Simulation summary

Task: estimate the DFT (r2SCAN) result for V3Se2S2 (#12).
Answer: states at the Fermi level per eV per atom of its element (V 3d) 0.11, states at the Fermi level per eV per atom of its element (Se 4p) 0.017 and states at the Fermi level per eV per atom of its element (S 3p) 0.021

Q: What does DFT (r2SCAN) give for the 119Sn Mössbauer spectrum of BaMgCuSn2 (I-4m2)?
A: The isomer shift against CaSnO3 or SnO2 (Sn) is 1.94 mm/s, the quadrupole splitting (Sn) is 1.14 mm/s, the field gradient Vzz (Sn) is -12.1 ×10²¹ V/m² and the field gradient's asymmetry (Sn) is 0.95.

Q: What does DFT (r2SCAN) give for Ir2WTa (#51)?
A: The interband ε2 (3 eV) is 26 and the interband ε2 (5 eV) is 15.

Task: estimate the DFT (r2SCAN) result for CaEuAu2In4 (Amm2).
Answer: mean Bader charge (Ca) 1.40 e, mean Bader charge (Eu) 1.30 e, mean Bader charge (Au) -1.34 e and mean Bader charge (In) -0.01 e

Q: What does r2SCAN+rVV10 give for CaGeSe2 (#31)?
A: The energy above hull is 63 meV/atom, the cohesive energy is 4.15 eV/atom and the density is 4.58 g/cm³.

Task: estimate the DFT (r2SCAN) result for Sr2Ti2SbAsOF2 (I4mm).
Answer: magnetic moment 0.00 μB per atom

Q: What does r2SCAN+rVV10 give for CdCa3Se4 (#123)?
A: The electrons per atom (filled shells, Cd 4d) is 10, the band centre from the valence band top (filled shells, Cd 4d) is -7.94 eV, the electrons per atom (filled shells, Se 4p) is 5.4 and the band centre from the valence band top (filled shells, Se 4p) is -1.75 eV.

Task: estimate the DFT (r2SCAN) result for ScInGe (Cmcm).
Answer: interband ε2 (0.5 eV) 35, interband ε2 (0.75 eV) 43, interband ε2 (1 eV) 37, interband ε2 (1.25 eV) 34, interband ε2 (1.5 eV) 34 and interband ε2 (2 eV) 24

Task: estimate the DFT (r2SCAN) result for AlIn4Ca5 (#123).
Answer: reflectance (450 nm) 60 %, reflectance (550 nm) 55 %, reflectance (633 nm) 67 % and reflectance (650 nm) 66 %

Task: estimate the DFT (r2SCAN) result for AuYbSi (#44).
Answer: electrons per atom (filled shells, Yb 5d) 2.0, band centre from the Fermi level (filled shells, Yb 5d) -4.16 eV, electrons per atom (filled shells, Yb 4f) 13.7, band centre from the Fermi level (filled shells, Yb 4f) -0.38 eV, electrons per atom (filled shells, Au 5d) 9.5 and band centre from the Fermi level (filled shells, Au 5d) -5.69 eV

Task: estimate the r2SCAN+rVV10 shifted to the HSE06 gap result for P4O6S4 (#120).
Answer: onset of direct absorption at 1 per μm 5.29 eV, computed onset above band gap 0.10 eV, onset of direct absorption at 10 per μm 5.64 eV, direct absorption at 589 nm 0.00 per μm and efficiency of an ideal solar cell 0.5 μm thick by direct absorption 0.0 %

Task: estimate the DFT (r2SCAN) result for ZnPt5Fe4 (#123).
Answer: interband ε2 (3 eV) 16 and interband ε2 (5 eV) 6.5